Task: estimate the r2SCAN result for a defect pair of O on the As site and O on the As site (O_As–O_As) in gallium arsenide (GaAs) (charge +2, C2v symmetry, local vibrational mode: the 5th highest of 6, shared by the defect's O and O).
Answer: angle between ⟨111⟩ and the displacement of the other of the two O atoms in the defect 7 °

Task: estimate the r2SCAN with semicore states result for an O atom (bonded to 1 In and 2 Ga at 1.83 to 2.15 Å) in amorphous In-Ga oxide (In:Ga = 2:1) (defect-free, quenched sample 5) (remark: such values missed their lab check; a learned potential made the glass; the sign means little, as η is near 1).
Answer: ¹⁷O quadrupolar coupling constant C_Q -4.19 MHz

Task: estimate the PBEsol on HSE06 geometries result for a defect pair of F on the O site and Nb on the Hf site (F_O–Nb_Hf) in baddeleyite-type hafnium oxide (charge 0, spin 1, on the O site with 3 Hf at a mean 2.08 Å, about C1 symmetry, nucleus: Hf with 7 O at 2.05 to 2.26 Å, 3.35 Å from the atom with the most spin) (remark: hardly checked against measurements for such a metal; the isotropic part lacks core polarization).
Answer: ¹⁷⁷Hf Fermi contact hyperfine interaction 9.77 MHz and dipolar ¹⁷⁷Hf hyperfine coupling constant T (A∥ = a_iso + 2T) -0.18 MHz

Q: What does optB88-vdW//rev-vdW-DF2 give for the reaction HfI4(g) + 3/2 (CH3)3CNH2(g) → HfN(s) + CH3C(CH2)CH3(g) + 1/2 CH3C(CH3)NH(g) + 1/2 CH3I(g) + 7/2 HI(g) (remark: this method missed its lab check, putting depositions too far uphill)?
A: The reaction energy (electronic) is 3.49 eV, the free energy of reaction, ΔG_r, at 200 °C and a partial pressure of 1 bar for each gas is 0.91 eV, the free energy of reaction, ΔG_r, at 300 °C and a partial pressure of 1 bar for each gas is 0.50 eV and the free energy of reaction, ΔG_r, at 400 °C and a partial pressure of 1 bar for each gas is 0.09 eV.

Task: estimate the rev-vdW-DF2 result for CH4_ad on the CoAl(110) facet terminated by both Al and Co and already bearing CH3 at a surface density of 7.7 nm⁻² (0.91 nm² of surface per periodic cell).
Answer: net Bader charge of the adsorbate -0.01 e, Δφ on adsorption -0.06 eV and top harmonic vibrational frequency of the adsorbed species 3059 1/cm

Q: What does rev-vdW-DF2 give for adsorbed Ta(NH2)(HF)F4 on ε-TaN(10-11) (N termination) (remark: some starts fell apart, so it may be short-lived)?
A: The net Bader charge of the adsorbate is -0.88 e and the change in work function due to adsorption of one adsorbate per 1.12 nm² is 0.47 eV.

Q: What does HSE06-D3(BJ) on r2SCAN+rVV10 geometries give for a bilayer of PtSSe (S-Pt-Se from the bottom) in AbC CbA stacking (stacking sequence read from the bottom up, capital letters denote anions) (remark: not checked against measurements; sensitive to the layer spacing, which this method didn't relax)?
A: The E − E(AbC AcB) is 182.47 meV per unit cell.

Q: What does RPBE//rev-vdW-DF2 give for the reaction Ir(EtCp)(cod)* → Ir(EtCp)* + cod* on Ir(111) precovered with 3.7 CO per nm² (1.61 nm² cell, cod: 1,5-cyclooctadiene) (remark: the barrier may be too high, as the path starts above the reactants' lowest state; a lower path, on which other bonds change too, may exist; DFT didn't follow the whole path)?
A: The transition-state energy relative to the gas-phase reactant is 3.38 eV.